DFT results

[GFN1-xTB (tight binding)] MoSi5Ge6 (P3m1): N(E) within ~0.4 eV of E_F = 0.582 states/eV per atom, Voigt–Reuss–Hill shear modulus = 26.06 GPa, VRH-averaged elastic modulus E = 70.12 GPa, elastic stiffness coefficient c11 = 110.9 GPa, elastic stiffness coefficient c12 = 46.64 GPa, elastic stiffness coefficient c13 = 58.40 GPa
[r2SCAN] Mg2Hg4S3Se3 (P2/m): N(E) within ~0.4 eV of E_F = 0.218 states/eV per atom
[PBEsol] BAl6Sb3As4 (C2/m): N(E) within ~0.4 eV of E_F = 0.377 states/eV per atom
[r²SCAN+rVV10] HgSb2 (P-3m1): N(E) within ~0.4 eV of E_F = 0.308 states/eV per atom
[N12] In2CuGa3O6 (C2/m): N(E) within ~0.4 eV of E_F = 0.216 states/eV per atom
[r2SCAN] TaNb3Au (Cmmm): N(E) within ~0.4 eV of E_F = 0.921 states/eV per atom, highest Gamma-point phonon wavenumber of the calculated cell = 224.1 cm⁻¹, formation energy referenced to the Fmmm phases of Ta4Au and Nb4Au = -10.37 meV per atom
[r2SCAN] CaY3Pt4Cd2 (C2): N(E) within ~0.4 eV of E_F = 0.525 states/eV per atom, highest Gamma-point phonon wavenumber of the calculated cell = 222.3 cm⁻¹, formation energy referenced to the Immm phases of Ca2Pt2Cd and Y2Pt2Cd = -1.039 meV per atom
[optB88-vdW] CrCu3Se4 (P-43m): N(E) within ~0.4 eV of E_F = 0.333 states/eV per atom, spin polarisation near the Fermi level = 85.46 %, maximum site-projected spin moment = 1.311 μB
[HSE06] ZrAuZn (Amm2): N(E) within ~0.4 eV of E_F = 0.487 states/eV per atom
[SG4] Nb2Ni3RhAl6 (I4mm), at 20 GPa: N(E) within ~0.4 eV of E_F = 0.435 states/eV per atom
[r2SCAN] Mg4La2ZnHg3 (Amm2): N(E) within ~0.4 eV of E_F = 0.679 states/eV per atom, highest Gamma-point phonon wavenumber of the calculated cell = 262.8 cm⁻¹
[SOGGA] WAlSe3S (Amm2) (remark: doubtful: the cells may differ in a second way, such as a distortion that only some of them made, so their differences needn't come from the stated change): N(E) within ~0.4 eV of E_F = 0.417 states/eV per atom
[HSE06] V6Mo3Ti2Cr (Immm): N(E) within ~0.4 eV of E_F = 0.949 states/eV per atom, formation energy referenced to the Fm-3m phases of V2MoCr and V2MoTi = -21.49 meV per atom
[r2SCAN] PtCo3Ge2 (P4mm): N(E) within ~0.4 eV of E_F = 0.679 states/eV per atom, spin polarisation near the Fermi level = -61.04 %, maximum site-projected spin moment = 1.819 μB
[HSE12s] ScNi4In (Cmmm): N(E) within ~0.4 eV of E_F = 0.495 states/eV per atom
[r2SCAN] Ti3W2Si2C7 (R3m): N(E) within ~0.4 eV of E_F = 0.255 states/eV per atom